Computed values

At the PBEsol level, Ba2SrIn4O9 (space group R32, rhombohedral) (remark: doubtful) shows a reciprocal of the direction-averaged inverse hole effective mass of 1.838 m0.
At the r2SCAN level, K2PtP2 (space group Cmcm, orthorhombic) (remark: doubtful) shows a reciprocal of the direction-averaged inverse hole effective mass of 0.476 m0.
At the r2SCAN level, In2Ga5As7 (space group R3m) shows a reciprocal of the direction-averaged inverse hole effective mass of 0.085 m0.
At the r²SCAN+D3(BJ) level, HfPt3S3Se5 (space group Pm, monoclinic) shows a reciprocal of the direction-averaged inverse hole effective mass of 0.722 m0.
At the PBEsol level, Ba2SrHf2O7 (space group I4/mmm) (remark: doubtful) shows a reciprocal of the direction-averaged inverse hole effective mass of 1.553 m0.
According to PBEsol, PtZnSi4N4 (space group P4_2/mcm, tetragonal) has a reciprocal of the direction-averaged inverse hole effective mass of 1.815 m0.
According to rev-vdW-DF2, RbCdTlCl6 (space group P312, trigonal) (remark: doubtful) has a reciprocal of the direction-averaged inverse hole effective mass of 5.803 m0.
At the MGGAC level, Bi3SbTe4S2 (space group Pm, monoclinic) shows a reciprocal of the direction-averaged inverse hole effective mass of 0.235 m0.